Calculated properties

| formula | theory | remark | dissociation energy at 0 K [eV] |
|---|---|---|---|
| the gas-phase dissociation MoOF2⁻ → MoF2 + O⁻ | ωB97M-V//ωB97X-D3(BJ) | not checked against measurements | 6.90 |
| gas-phase cleavage of the Y⁺–I bond in YI⁺ to give Y⁺ and I | ωB97M-V//ωB97X-D3(BJ) | not checked against measurements; includes a large, rough spin-orbit shift; a ground state's spin is unsure; spin-contaminated | 3.24 |
| SiH3(NSi2H6)⁻(g) → SiH3⁻(g) + NSi2H6(g) | ωB97M-V//ωB97X-D3(BJ) | not checked against measurements; the ion is at best metastable | 2.50 |
| gas-phase dissociation GaH(NMe2)2⁺ → GaH(NMe2)⁺ + NMe2 | ωB97M-V//ωB97X-D3(BJ) | not checked against measurements | 2.25 |